When a nitrogen substitutional on oxygen (NO) in quartz-type germanium(IV) oxide (M_tot = 1 μ_B at q = 0, M_tot = 0 μ_B at q = -1) is calculated with DFT-HSE06 (remark: such values missed their lab check), the relaxation energy (charge 0, from the geometry of charge -1) is 1.13 eV, the Huang Rhys factor (charge 0, from the geometry of charge -1) is 30, the effective phonon energy (charge 0, along the 0/-1 configuration coordinate) is 31 meV, the relaxation energy (charge -1, from the geometry of charge 0) is 1.16 eV, the Huang Rhys factor (charge -1, from the geometry of charge 0) is 29 and the effective phonon energy (charge -1, along the 0/-1 configuration coordinate) is 33 meV. When the aqueous conversion of [Zr(C4H4O6)(OH)(H2O)4]⁺ (distorted pentagonal bipyramidal, singlet, ligand bound by 1 alcohol O and 1 carboxyl O, protonated at alcohol O and carboxyl O) to [Zr(C4H4O6)(OH)(H2O)5]⁺ (dodecahedral, singlet, ligand bound by 1 alcohol O and 1 carboxyl O, protonated at alcohol O and carboxyl O) (balanced by liquid water; ligand, in any protonation state: L-tartrate) is calculated with PBE0-D3(BJ)/SMD//B3LYP-D4 with no outer waters (remark: not checked against measurements), the standard Gibbs energy change at 25 °C is 21.5 kJ/mol. We ran PBEsol on r2SCAN+rVV10 geometries on a ferroelectric o-phase (Pca21) Hf₀.₅Zr₀.₅O₂ (001) layer between two grounded W (110) contacts (single-domain ordered alloy film of 8 cation planes, atomically sharp contacts to bcc tungsten strained to match it, P with respect to cubic fluorite, 1/2 additional nitrogen per outermost cation at the upper contact, polarized toward that contact) (remark: not checked against measurements) and found that its out-of-plane electric field in the film (negative if it opposes the polarization) is 2.2 MV/cm. We ran PBEsol on r2SCAN geometries on a chromium substitutional on nickel (CrNi) in nickel monoaluminide [Pm-3m, No. 221] and found that its magnetic moment of Cr is 2.20 μB. We ran LAK on r2SCAN geometries on Al-doped ZnTe (F-43m, 6.25% of Zn sites substituted, 1.1×10²¹ cm⁻³) (periodic dopant array, charge state q = 0, cell fixed to the undoped r2SCAN+rVV10 lattice, no SOC) (remark: not checked against measurements) and found that its number of free electrons per dopant is 1. When an oxygen–scandium defect pair (ON–ScAl) in 2H-aluminium nitride (Cs geometry, charge q = -1) is calculated with DFT-r2SCAN, the mean distance from O to 2 Al neighbours (for the defect's O) is 1.776 Å and the net spin moment is 0 μB. When the reaction Cu(CH3N(CH3)CH2C(CH3)O)(dmap)* → Cu(dmap)* + CH3N(CH3)CH2C(CH3)O* on Al/Cu-terminated θ-CuAl2(101) (dmap: 1-dimethylamino-2-propoxide) is calculated with rev-vdW-DF2, the Cu-N distance in the transition state (breaking bond) is 2.68 Å, the magnitude of the transition state's imaginary frequency (rigid slab) is 55 cm-1, the net Bader charge on the adsorbate in the transition state is -2.11 e and the zero-point correction to the forward barrier is -0.02 eV. We ran DFT-HSE06 on Ti on Mg's site next to a vacancy of O in MgO [Fm-3m] (charge +1, spin 1/2, about C2v symmetry, nucleus: Mg with 5 O at 2.06 to 2.14 Å, 3.0 Å from the atom with the most spin, mean of 2 alike) (remark: the isotropic part lacks core polarization) and found that its principal ²⁵Mg hyperfine value (smallest in size) is 1.23 MHz, its principal ²⁵Mg hyperfine value (middle in size) is 1.73 MHz and its principal ²⁵Mg hyperfine value (largest in size) is 1.98 MHz. We ran DFT-HSE06 on an osmium substitutional on aluminum (OsAl) in alpha-aluminum(III) oxide (most stable configuration of each charge state) (remark: the supercell may bias an open shell's anisotropy; not checked against measurements) and found that its transition level above the valence band top at a hydrostatic volume change of -1.5% (+1/0) is 3.517 eV, its transition level above the valence band top at a hydrostatic volume change of +1.5% (+1/0) is 3.504 eV, its transition level above the valence band top at -2% biaxial strain in the (001) plane (+1/0) is 3.459 eV, its transition level above the valence band top at +2% biaxial strain in the (001) plane (+1/0) is 3.332 eV, its transition level above the valence band top at -1% strain under uniaxial stress along [100] in the most favourable orientation (+1/0) is 3.518 eV and its transition level above the valence band top at +1% strain under uniaxial stress along [100] in the most favourable orientation (+1/0) is 3.487 eV. We ran DFT-HSE06 on Mg on Hf's site next to Nb on Hf's site in monoclinic HfO2 [P21/c] (charge 0, spin 1/2, about C1 symmetry, nucleus: O with 2 Hf at 2.00 to 2.01 Å and 1 Mg at 2.11 Å, 2.72 Å from the atom with the most spin) (remark: this charge is never the stable one) and found that its isotropic ¹⁷O hyperfine coupling a is -6.65 MHz, its axial ¹⁷O hyperfine coupling b (A∥ = a + 2b) is -6.69 MHz, its quadrupole coupling eQVzz/h of ¹⁷O is 1.18 MHz, its field-gradient asymmetry η is 0.26, its net spin on the atom (in its Voronoi cell) is 0.037 electrons and its net s spin on the atom (in its PAW sphere) is 0.001 electrons. When Mo(CH₂CHCHCH₂)₃(g) + 3 H₂(g) → Mo(s) + 6 C₂H₄(g) is calculated with ωB97M-V with measured sublimation enthalpies (remark: this method missed its lab check), the reaction enthalpy at 298 K is -1.06 eV. When the gas-phase ligand-exchange reaction MoI₄ + SiCl₄ → MoClI₃ + SiCl₃I is calculated with CCSD(T)//ωB97X-D3(BJ) (remark: not checked against measurements), the reaction enthalpy at 298 K is 35.4 kJ/mol.